gaseous InH3(PH3), name: trihydrido(phosphine)indium; ωB97M-V//ωB97X-D3(BJ); H 1s contribution to the hole orbital after ionisation without geometry relaxation 67 %; In 5p contribution to the hole orbital after ionisation without geometry relaxation 28 %; rms radius of the hole orbital for vertical ionization 1.8 Å
gaseous Htriaz, name: 1,3-diisopropyltriazene; ωB97M-V//ωB97X-D3(BJ) (remark: more diffuse functions might bind the anion more; the ion is at best metastable); contribution of nitrogen 2p atomic orbitals to the molecular orbital holding the excess electron in the relaxed anion 85 %; contribution of carbon 2p atomic orbitals to the molecular orbital holding the excess electron in the relaxed anion 4 %; portion of the geometry-optimised anion's extra-electron orbital falling outside the shells occupied in the free atoms 5 %; root-mean-square orbital radius r_rms of the excess electron (relaxed anion) 1.8 Å